Calculated properties

compound, symmetry, case, experiment, method, remark, result
Pd2MgCa2, Immm, -, -, DFT (PBEsol), -, density 4.779 g/cm³; mean distance to the nearest neighbour 2.813 Å; lattice constant a 4.304 Å; lattice constant b 5.828 Å; lattice constant c 8.790 Å; mean distance from the Pd site to its 3 nearest neighbours 2.679 Å
AlPdO2, P63/mmc, -, -, SevenNet-l3i5 (machine-learned potential), -, formation energy -1.9 eV/atom
AtCl3, Cmc21, applied [100]–[001] shear of +3.6%, -, PET-MAD-S 1.6+D3(BJ) (machine-learned potential), doubtful: it relaxed to a cell whose proportions differ from the given one's by over 8%, lowest optical phonon at the zone centre (negative if imaginary) 36.14 cm⁻¹
InPd2Au3, P-6m2, in the Au3Ag2In lattice, -, DFT (PBEsol), -, "resistivity times mean free path, ρλ (along c) 15.25 10⁻¹⁶ Ω m²"
InNi, P6/mmm, in the CuIn lattice, -, PET-OMat-S (machine-learned potential), -, lowest optical phonon at the zone centre (negative if imaginary) 74.50 cm⁻¹
PdSrF6, Fm-3m, under biaxial strain of +2% in the (001) plane, -, HSEsol, -, lowest optical phonon at the zone centre (negative if imaginary) 25.38 cm⁻¹
NbZrGe2Sb2, P4mm, -, -, DFT (r2SCAN), -, lattice constant a 3.773 Å; lattice constant c 8.482 Å; density 7.878 g/cm³; mean distance to the nearest neighbour 2.805 Å
Au2Ba5O8, I4/mmm, -, -, WC, -, volume 17 Å³/atom
AlSc2Rb3Sb3H3, R3, -, -, DFT (PBEsol), -, electron effective mass 1.04 m_e
Pb2HgCl4, C2/m, in the HgPb2Br4 lattice, -, DD-RSH-CAM, -, calculated smallest direct gap 3.736 eV
AgMgCsS2, Cmme, -, -, HISS+SOC, -, volume 28 Å³/atom
ordered Sn2.5Si1.5C, R3m, -, -, DFT (PBEsol), -, volume 22 Å³/atom
ordered ZnI0.5Br1.5, P-4m2, -, -, AM05, doubtful: it includes the strain energy of another functional's geometry, formation energy -0.2 eV/atom
TaLiN2, I-42d, -, -, PET-MAD-S 1.6+D3(BJ) (machine-learned potential), -, lowest optical phonon at the zone centre (negative if imaginary) 162.8 cm⁻¹; mean lattice thermal conductivity at 300 K 14.41 W/(m K); lattice thermal conductivity across the c axis at 300 K 11.62 W/(m K); lattice thermal conductivity along the c axis at 300 K 19.99 W/(m K); mean lattice thermal conductivity at 300 K with a single isotope of each element 14.45 W/(m K)
Ti2S, P-3m1, on the lattice of Zr2S, unstrained Ti2S (Pnnm): resistivity 300 μΩ cm (293 K), DFT (PBEsol), doubtful, resistivity at 300 K 109 μΩ cm
CuNbTi2, Fm-3m, in the Ti2NbPd lattice, -, DFT (PBEsol), -, "density of states within about 0.2 eV of the Fermi level 0.949 states/eV per atom; mean Fermi velocity 2.673 10⁵ m/s; Drude plasma energy (mean over directions) 3.729 eV; resistivity times mean free path, ρλ (mean over directions) 10.56 10⁻¹⁶ Ω m²"
MoReSi, P-62m, -, -, PBEsol+DMFT, -, largest lasting moment of a d shell in the paramagnet 0.114 μB; largest instantaneous moment of a d shell 1.754 μB; mass enhancement of the quasiparticles 1.080
HfTaC, P-1, -, -, DFT (PBEsol), doubtful: the cell's symmetry or starting geometry may have kept it from a lower structure, density of states within about 0.4 eV of the Fermi level 0.661 states/eV per atom; highest zone-centre vibration of the computed cell 654.5 cm⁻¹
AlN, F-43m, "+2% biaxial strain in the (001) plane, other dimensions held", -, SCAN, -, "energy relative to the unstrained cell 11.95 meV/atom; mean in-plane stress, positive in tension 8.978 GPa"
InFe, P4/mmm, -, -, DFT (PBEsol), -, density 9.220 g/cm³; mean distance to the nearest neighbour 2.713 Å; lattice constant a 3.154 Å; lattice constant c 3.089 Å; mean distance from the Fe site to its 12 nearest neighbours 2.849 Å
Pd6InCd2MgSi2, R3m, -, -, DFT (r2SCAN), -, volume 16 Å³/atom
V2TiSrO8, P-3m1, -, -, DFT (r2SCAN), -, formation energy -2.9 eV/atom
ordered BaPdSi0.5Ge2.5, Amm2, applied [010]–[100] shear of +2.4%, -, DFT (PBEsol), without LO-TO splitting, highest zone-center phonon 286 cm-1
ZrTi2Se6, R-3, +3% biaxial strain in the (0001) plane, -, GFN1-xTB (tight binding), doubtful: it relaxed to a cell whose proportions differ from the given one's by over 8%, lowest optical phonon at the zone centre (negative if imaginary) 72.44 cm⁻¹